Formula  Symmetry  Method  Result
CaEu2Al2Ge4  C2/m  DFT-r2SCAN  average Bader charge of Ca 1.41 e; average Bader charge of Eu 1.23 e; average Bader charge of Al 1.53 e; average Bader charge of Ge -1.73 e
CaIrGa6  P4/mmm  DFT-r2SCAN  average Bader charge of Ca 1.39 e; average Bader charge of Ir -1.41 e; average Bader charge of Ga 0.00 e
RbPtIrO6  P312  DFT-r2SCAN  average Bader charge of Rb 0.92 e; average Bader charge of Pt 1.82 e; average Bader charge of Ir 2.24 e; average Bader charge of O -0.83 e
Ca5InGa4  P4/mmm  DFT-r2SCAN  average Bader charge of Ca 1.30 e; average Bader charge of In -1.22 e; average Bader charge of Ga -1.32 e
Cs3Nb2OCl10  I4/mmm  r2SCAN+rVV10  average Bader charge of Cs 0.89 e; average Bader charge of Nb 2.44 e; average Bader charge of O -1.05 e; average Bader charge of Cl -0.65 e
NbVPt2  P4/mmm  DFT-r2SCAN  average Bader charge of Nb 1.20 e; average Bader charge of V 1.02 e; average Bader charge of Pt -1.11 e
SrPd2InGa  P4/nmm  DFT-r2SCAN  average Bader charge of Sr 1.43 e; average Bader charge of Pd -0.91 e; average Bader charge of In 0.20 e; average Bader charge of Ga 0.21 e
CoNi4Rh2Ir  P2/m  DFT-r2SCAN  average Bader charge of Co 0.33 e; average Bader charge of Ni 0.15 e; average Bader charge of Rh -0.19 e; average Bader charge of Ir -0.55 e